Formula  Space group  System  Theory  Remark  ¹⁴N principal hyperfine coupling constant (smallest in magnitude) [MHz]  Principal component of A(¹⁴N) with the second-largest magnitude [MHz]  Largest-magnitude principal value of the ¹⁴N hyperfine tensor [MHz]  Core contribution to A_iso(¹⁴N) [MHz]
β-silicon nitride  P63/m  oxygen interstitial, charge -1, spin 1/2, about Cs symmetry, nucleus: N with 3 Si at 1.73 to 1.74 Å, 2.94 Å from the atom with the most spin, mean of 2 alike  HSE06  this charge is never the stable one  -0.71  -1.20  -1.36  -0.05